Calculated properties

* Rb2SnAs2 [Ibam]: PBE total magnetic moment per atom 0.00 μB per atom
* RhTe [P6_3/mmc]: r2SCAN+rVV10 mass density 9.68 g/cm3, energy relative to competing phases 51 meV per atom, cohesive energy per atom 4.48 eV atom⁻¹, DOS at the Fermi level 0.59 per eV per atom
* Rb2SrBeI6 [Cmc2_1]: r²SCAN mass density 3.73 g/cm3, energy relative to competing phases 25 meV per atom, cohesive energy per atom 2.93 eV atom⁻¹
* rhombohedral Ba2BiTaO6, gap: HSE06, wavelength: 589, thickness: 500: HSE06 (with PBE's spin-orbit coupling added) computed band gap indirectness with SOC (E_dir − Eg) 0.03 eV
* NaTiO(PO4) [Cc]: G0W0 from r2SCAN smallest vertical quasi-particle gap at the G₀W₀ level with an r²SCAN reference 5.76 eV, lowest direct bandgap relative to the fundamental bandgap (one-shot GW from r2SCAN) 0.08 eV
* CaPb2As2 [P-3m1]: r2SCAN+rVV10 atomic volume 29.0 Å³ per atom
* Cs2PdCl6 [Fm-3m]: r2SCAN+rVV10 total magnetic moment per atom 0.00 μB per atom
* Fe3Al [Fm-3m]: r²SCAN largest local moment 2.64 μ_B, μ0M 1.79 T, Fermi-level spin polarization magnitude 70 %, magnetic energy difference ΔE = E_other − EFM (lowest-energy other order) 121 meV per magnetic atom [experiment: ordered moment 1.46 μB (for Fe, Fe II site, average), saturation magnetisation 1.1 T (293 K)]
* Na3Au3As2 [R-3m]: r²SCAN total magnetic moment per atom 0.00 μB per atom
* NiRhBe2 [Fm-3m]: r²SCAN total magnetic moment per atom 0.00 μB per atom
* La2NBrCl2 [C2/m]: HSE06 computed VBM–CBM gap 4.35 eV
* NaBiTi2O6 [R3]: r2SCANh total magnetic moment per atom 0.00 μB per atom
* Cd2Al3O6 [I-43m]: r2SCAN with independent particles and HSE06's gap, where absorption reaches 1 per μm (remark: by direct transitions alone, 0.06 eV above the indirect gap) optical absorption edge taken at α = 1 μm⁻¹ 4.14 eV
* K4CaZnO4 [I222]: HSE06 computed VBM–CBM gap 3.71 eV
* Li5Ba2Cu4 [R3m]: r²SCAN largest local moment 0.13 μ_B, μ0M 0.04 T, Fermi-level spin polarization magnitude 7 %, magnetic energy difference ΔE = E_other − EFM (lowest-energy other order) 140 meV per magnetic atom
* KCu2As2 [I4/mmm]: PBEsol electron-phonon-coupling-weighted log-average phonon energy 8.8 meV, electron–phonon coupling constant times mean square phonon energy 63 meV²